DFT-r2SCAN gives ScNiRhGe₃ [I4/mmm] a net moment of 0.00 μB per atom.
r2SCAN+rVV10 gives VI2 [P2/m] a largest atomic moment of 2.68 μB, a magnetisation of 0.37 T and a lead of parallel spins over the best other order of 1 meV per magnetic atom.
DFT-r2SCAN predicts that PtSiS [Pbca] has a density of 8.53 g/cm³ and a cohesive energy of 5.24 eV/atom.
r2SCAN+rVV10 gives SnPO3 [P-3] a net moment of 0.00 μB per atom.
r2SCAN+rVV10 predicts that CsTl₄I₅ [P4/m] has a density of 6.83 g/cm³, an energy above competing phases of 17 meV/atom and a cohesive energy of 2.67 eV/atom.
vdW-DF-cx gives Pb₂ZrTiO₆ [R3m] a volume of 13.3 Å³ per atom.
r2SCAN+D4 predicts that Au₃IBr [Cmcm] has a net moment of 0.00 μB per atom.
r2SCAN+rVV10 predicts that LiHo(CN₂)₂ [Pnma] has a volume of 13.2 Å³ per atom.